Simulation summary

| Crystal | Case | Theory | Remark | Thermochemical threshold energy at 0 K [eV] |
|---|---|---|---|---|
| SiHF2⁻ formation by electron attachment to gas-phase SiH2F2 with loss of a neutral hydrogen atom | - | CCSD(T)//ωB97X-D3(BJ) | not checked against measurements | 2.41 |
| gas-phase dissociative ionization e⁻ + Ir(CO)(PMe3) → Ir(PMe3)⁺ + CO + 2 e⁻ | - | r²SCAN-D4//ωB97X-D3(BJ) | not checked against measurements | 9.25 |
| gas-phase dissociative ionization e⁻ + AlH(tBu) → AlH + tBu⁺ + 2 e⁻ | - | CCSD(T)//ωB97X-D3(BJ) | not checked against measurements | 8.21 |
| gas-phase dissociative electron attachment e⁻ + Mo(EtCp)(CO)2(NO) → Mo(CO)2(NO) + EtCp⁻ | - | B2GP-PLYP-D3(BJ)//ωB97X-D3(BJ) | not checked against measurements; the double hybrid and the other functionals disagree; spin-contaminated | 4.35 |
| gas-phase dipolar dissociation e⁻ + Mo(CO)2 → Mo(CO)⁻ + CO⁺ + e⁻ | - | PBE0-D3(BJ)//ωB97X-D3(BJ) | not checked against measurements; a ground state's spin is unsure | 15.11 |
| the gas-phase dissociative electron attachment e⁻ + AlMe(nPr) → Al(nPr) + CH3⁻ | - | PBE0-D3(BJ)//ωB97X-D3(BJ) | not checked against measurements | 2.09 |
| negative-ion formation pathway La(OH) + e⁻ → OH⁻ + La in the gas phase | - | PBE0-D3(BJ)//ωB97X-D3(BJ) | not checked against measurements; an atom's spin-orbit lowering may be too small | 3.63 |
| gas-phase dissociative ionization e⁻ + Pd(allyl)2 → Pd(allyl) + allyl⁺ + 2 e⁻ | - | B2GP-PLYP-D3(BJ)//ωB97X-D3(BJ) | not checked against measurements | 11.17 |
| the gas-phase dissociative ionization e⁻ + Al(Me-amd) → Al + Me-amd⁺ (rearranged) + 2 e⁻ | Me-amd: N,N'-dimethylacetamidinato | B2GP-PLYP-D3(BJ)//ωB97X-D3(BJ) | not checked against measurements | 12.54 |
| gas-phase ion-pair process e⁻ + CF3CF2CH3 → CH3CF2⁺ + CF3⁻ + e⁻ | parent molecule: 1,1,1,2,2-pentafluoropropane | CCSD(T)//ωB97X-D3(BJ) | not checked against measurements | 10.15 |
| gas-phase ion-pair formation e⁻ + V(O)Me → VO⁺ + CH3⁻ + e⁻ | - | ωB97M-V//ωB97X-D3(BJ) | not checked against measurements | 9.56 |
| dissociative electron capture by Mo(C2H4) in the gas phase to form Mo⁻ and C2H4 | - | CCSD(T)//ωB97X-D3(BJ) | not checked against measurements | 0.02 |